{"formula": "AgO4S", "sg": "I-4, No. 82", "xc": "MACE-MPA-0 (machine-learned potential)", "remark": "doubtful: it relaxed to a cell whose proportions differ from the given one's by over 8%", "shear modulus (Hill average) [GPa]": 11.60, "Young's modulus (Hill average) [GPa]": 28.05, "elastic constant C11 [GPa]": 51.65, "elastic constant C12 [GPa]": -4.44, "elastic constant C13 [GPa]": 12.42, "elastic constant C33 [GPa]": 14.94}
{"formula": "GaKS2", "sg": "Pna21, No. 33", "xc": "MACE-MPA-0 (machine-learned potential)", "shear modulus (Hill average) [GPa]": 15.22, "Young's modulus (Hill average) [GPa]": 38.89, "highest zone-centre vibration of the computed cell [cm⁻¹]": 371.1, "Poisson's ratio (Hill average)": 0.277, "longitudinal speed of sound in a polycrystal [km/s]": 4.255, "transverse speed of sound in a polycrystal [km/s]": 2.362}
{"formula": "As2LaMgNi2", "sg": "P-3m1, No. 164", "xc": "SevenNet-l3i5 (machine-learned potential)", "shear modulus (Hill average) [GPa]": 35.55, "Young's modulus (Hill average) [GPa]": 94.69, "elastic constant C11 [GPa]": 148.3, "elastic constant C12 [GPa]": 70.21, "elastic constant C13 [GPa]": 68.43, "elastic constant C33 [GPa]": 133.9}
{"formula": "Sr2UAg2S5", "sg": "C2/m", "xc": "MACE-MPA-0 (machine-learned potential)", "shear modulus (Hill average) [GPa]": 20.84, "Young's modulus (Hill average) [GPa]": 54.07, "highest zone-centre vibration of the computed cell [cm⁻¹]": 269.2, "Poisson's ratio (Hill average)": 0.297, "longitudinal speed of sound in a polycrystal [km/s]": 3.645, "transverse speed of sound in a polycrystal [km/s]": 1.959}
{"formula": "Al2Fe3Ti", "sg": "P4/mmm, No. 123", "xc": "EAM (force field)", "shear modulus (Hill average) [GPa]": 35.76, "Young's modulus (Hill average) [GPa]": 94.35, "elastic constant C11 [GPa]": 121.0, "elastic constant C12 [GPa]": 78.07, "elastic constant C13 [GPa]": 78.53, "elastic constant C33 [GPa]": 87.88}
{"formula": "BaBiCl6Li", "sg": "P312, No. 149", "xc": "GGA-PBEsol", "shear modulus (Hill average) [GPa]": 8.45, "Young's modulus (Hill average) [GPa]": 22.71, "elastic constant C11 [GPa]": 37.41, "elastic constant C12 [GPa]": 20.77, "elastic constant C13 [GPa]": 19.19, "elastic constant C33 [GPa]": 28.35}
{"formula": "HfInSc2", "sg": "P4/mmm, No. 123", "xc": "PET-OMat-S (machine-learned potential)", "shear modulus (Hill average) [GPa]": 41.02, "Young's modulus (Hill average) [GPa]": 103.2, "elastic constant C11 [GPa]": 123.8, "elastic constant C12 [GPa]": 30.59, "elastic constant C13 [GPa]": 59.53, "elastic constant C33 [GPa]": 92.56}
{"formula": "H2S2SeTh2", "sg": "R-3m, No. 166", "xc": "rVV10", "shear modulus (Hill average) [GPa]": 26.83, "Young's modulus (Hill average) [GPa]": 68.25, "elastic constant C11 [GPa]": 154.3, "elastic constant C12 [GPa]": 48.00, "elastic constant C13 [GPa]": 19.83}